According to SG4, the (110) surface of MoCu4 (I4/mmm) (3.6 Å film) (remark: doubtful: it includes the strain energy of another functional's geometry) has a surface formation energy of 2.04 J m-2.
At the HSEsol level, a neutral indium vacancy in In2Pd5Sc (I4/mmm, no. 139) (32-site supercell) shows a density of states N(E) averaged over approximately E_F ± 0.4 eV of 0.304 states/eV per atom.
At the HSE06 level, CaSn2Te3 (10-10) (P-3m1, no. 164) (film 3.9 angstroms in thickness) shows an average nearest-neighbour interatomic distance of 2.859 Å, an extent of the slab's atomic coordinates along the surface normal of 2.124 Å and a minimum nearest-neighbour distance of 2.760 Å.
At the MACE-MPA-0 (machine-learned potential) level, LuSc5Se4S4 (P-1) shows an aggregate shear-wave velocity V_S of 2.988 km s⁻¹ and a Debye characteristic temperature from elastic data of 351.6 K.
At the SevenNet-0 (machine-learned potential) level, the (100) surface of AgGaO2 (Pna21) (8.2 Å film) shows a surface formation energy of 0.70 J m-2.
At the PBEsol level, NdP2Rh2 (100) (P4/nmm, no. 129) (film 4.1 angstroms in thickness) shows an average nearest-neighbour interatomic distance of 2.438 Å, an extent of the slab's atomic coordinates along the surface normal of 2.335 Å and a minimum nearest-neighbour distance of 2.288 Å.
According to AM05, a substitutional germanium impurity at the aluminum site (site 1 of 7) in ordered Ga0.125Al0.875P0.875As0.125 (Cm, no. 8) (1/14 substitution) (remark: doubtful: it includes the strain energy of another functional's geometry) has a ΔE_sub of 1.62 eV.
According to PBEsol+SOC, Cl6HoNa3 (010) (P21/c, no. 14) (film 7.2 angstroms in thickness) has a calculated E_g of 0.61 eV.
According to HSE06, Cu5ZnO8 (F-43m) (remark: doubtful) has a largest atomic spin magnetic moment of 0.997 μB.
At the LDA level, a nanosheet of ordered BiSbSe1.5Te1.5 (P2/m, no. 10) (2-layer stack) shows an EA of 5.15 eV.
At the PBEsol level, a substitutional arsenic impurity at the sulfur site in ordered BeS0.5Se0.5 (P-4m2, no. 115) (1/16 substitution) shows a cell spin magnetic moment of 0.996 μB and a largest atomic spin magnetic moment of 0.234 μB.
According to PET-OMat-S (machine-learned potential), a neutral native cesium interstitial in Cs2I6NaV (P-3m1, no. 164) (30-atom cell, chemical potentials of the pure elements) has a formation energy E_f of -1.65 eV.
At the PBEsol level, BaLaBi (I4/mmm) shows an elastic constant C33 of 56.14 GPa, an elastic constant C44 of 12.22 GPa, a ν_VRH of 0.311, a speed of sound (longitudinal, polycrystalline) of 2.712 km s⁻¹, an aggregate shear-wave velocity V_S of 1.421 km s⁻¹ and a Debye characteristic temperature from elastic data of 140.6 K.
At the r2SCAN level, Fe substituting for Pt (site 2 of 4) in Zr2NbPt9 (P4/mmm) (1 in 18) shows a lattice parameter along the a axis of 3.994 Å, a c of 11.95 Å, a ⟨d_NN⟩ (dopant site, 12-fold coordination) of 2.784 Å and a relative variation of the volume per atom of -1.140 %.
According to PET-OMAD-S (machine-learned potential), La3N6W2 (101) (I4/mmm, no. 139) (film 7.8 angstroms in thickness) has a surface formation energy of 0.98 J m-2.
At the r2SCAN+SOC level, S5Sc5Se (100) (C2/m, no. 12) (film 16.4 angstroms in thickness) shows a vacuum work function of 3.40 eV.
According to PBEsol, a (110) film of MgSc3Ir2 (about 9 Å thick (on the ordered crystal's own axes), with Ni for the outermost Ir) has a vacuum work function of 3.54 eV.
At the r2SCAN+rVV10 level, neutral antisite titanium on the gold sublattice in AuPtTi6 (Pm-3, no. 200) (32-atom cell, chemical potentials of the pure elements) (remark: doubtful: it includes the strain energy of another functional's geometry) shows a formation energy E_f of 2.35 eV.
At the PBEsol level, F3HMgRb2 (Immm, no. 71) shows an E_f of -2.39 eV atom⁻¹.
At the PBEsol level, a substitutional tin impurity at the aluminum site in Al2NiSr (Cmcm, no. 63) (1/16 substitution) shows a ΔE_sub of -0.27 eV.
At the HISS level, the (11-20) surface of MgYAlGe2 (P3m1) (4.2 Å film) shows a VBM depth below vacuum of 4.49 eV.
At the rVV10 level, MoSSe (Pnnm) shows an atomic volume of 20.0 Å3/atom.
At the r2SCAN+D3(BJ)+SOC level, a substitutional zirconium impurity at the lanthanum site in Ag3LaZn2 (P63/mmc, no. 194) (1/6 substitution) shows a density of states N(E) averaged over approximately E_F ± 0.4 eV of 0.434 states/eV per atom.
At the r2SCAN+D3(BJ) level, ZrSnS2Se2 (C2/m) shows a lattice parameter along the a axis of 13.68 Å, a b of 3.728 Å and a c of 6.570 Å.
At the r2SCAN level, ordered Sr0.5Ca0.5TiO3 (Pmc21, no. 26) shows a lattice parameter along the a axis of 7.713 Å, a b of 5.473 Å and a c of 5.498 Å.
At the SevenNet-l3i5+D3(BJ) (machine-learned potential) level, a nanosheet of C2F6MgO6S2 (R-3, no. 148) (thickness 1 layer) shows a cleaving energy of 0.13 J m-2.
At the LDA level, a substitutional hafnium impurity at the titanium site in Al4CoNi2Ti (P4/mmm, no. 123) (1/4 substitution) shows a density of states N(E) averaged over approximately E_F ± 0.4 eV of 0.578 states/eV per atom.
According to HISS+SOC, a nanosheet of PbTe2Zn (P3m1, no. 156) (2-layer stack) has a calculated minimum direct energy gap of 1.485 eV and a directionally averaged hole effective mass (harmonic mean) of 0.575 m_e.
At the MS1 level, Pt7V (I4/mmm, no. 139) shows a magnetic moment per atom of 0.17 μ_B/atom.
At the HSE06 level, a neutral Zn-on-Cu antisite (site 3 of 4) in Cu9ZnGa2 (P4/mmm) (48-atom cell) shows a density of states N(E) averaged over approximately E_F ± 0.4 eV of 0.210 states/eV per atom.
According to rVV10, neutral antisite titanium on the iodine sublattice in Br2ITi (Ama2, no. 40) (32-site supercell) has an average outward displacement of the defect's nearest neighbors of 0.208 Å and a largest displacement of a host atom of 0.478 Å.
According to r2SCAN, Pb7S3Se4 (C2/m, no. 12) has a lattice parameter along the a axis of 18.77 Å, a b of 4.308 Å and a c of 10.55 Å.